Calculated properties

CoNi3Si4 (No. 6), +4.5% (010) biaxial strain by PW91 -> electronic density of states near the Fermi level (within about 0.2 eV) 0.371 states/eV per atom
Al4Se3Te3 (No. 10) by PBE+D3(BJ) -> electronic density of states near the Fermi level (within about 0.2 eV) 0.172 states/eV per atom
Cr3Si-type PtTi3 by rev-vdW-DF2 -> electronic density of states near the Fermi level (within about 0.2 eV) 1.229 states/eV per atom
Bi2O3 (P42/mcm) by revTPSS -> electronic density of states near the Fermi level (within about 0.2 eV) 0.059 states/eV per atom
Ag2Sc (No. 139) by LDA -> electronic density of states near the Fermi level (within about 0.2 eV) 0.433 states/eV per atom
Hg2SeTe (R-3m), at 1.5 GPa by PBEsol -> electronic density of states near the Fermi level (within about 0.2 eV) 0.578 states/eV per atom, average v_F 6.628 10⁵ m/s
HfN5Ti3V (No. 160) by PBE -> electronic density of states near the Fermi level (within about 0.2 eV) 0.497 states/eV per atom
B4Cr (No. 58) by revTPSS -> electronic density of states near the Fermi level (within about 0.2 eV) 0.075 states/eV per atom
CuZr (No. 8), +1.2% (100) biaxial strain by PBE -> electronic density of states near the Fermi level (within about 0.2 eV) 0.987 states/eV per atom
S3Se3Sn2Ta (No. 156), under 0.5 GPa pressure by PBE -> electronic density of states near the Fermi level (within about 0.2 eV) 0.249 states/eV per atom
Al3CuPr (No. 107), strained +1.5% in shear between [110] and [001] by PBEsol -> electronic density of states near the Fermi level (within about 0.2 eV) 1.762 states/eV per atom, DOS spin polarization near E_F 82.26 %, max. atomic spin moment m_s 1.930 μB, strain-induced change in total energy -1.197 meV per atom, shear stress component 0.946 GPa
LiPtGa2 (Fm-3m) by PBE -> electronic density of states near the Fermi level (within about 0.2 eV) 0.228 states/eV per atom, average v_F 10.81 10⁵ m/s